DFT results

Compound & Space group & Case & Method & Calculated band gap [eV] \\
\hline
Ag2PbSnTe4 & I-4 & +0.8% biaxial strain in the (001) plane & GGA-PBEsol & 0.00 \\